Calculated properties

r²SCAN with HSE06 band edges + a hydrogenic model with r²SCAN's band mass run on cubic ordered Ga0.75Al0.25P [No. 215], Na interstitial defect, ordered alloy, at the chemical-potential limit that minimizes the defect formation energy, μ_Na = -0.5 eV referenced to the element (remark: a lower state may be missing; not checked against measurements) finished: defect formation energy of the 0 charge state for E_F at the valence band edge = 2.80 eV